Formula  Theory  Remark  Energy change on adsorbing an isolated atom on the surface (negative if bound) [eV]
single adatom of Ru on Cu(111) with one quarter of its top-layer sites taken by Ir  PBEsol  the same calculation in r2SCAN+rVV10 missed its lab check on metal adatoms; the added element's arrangement is assumed  -4.649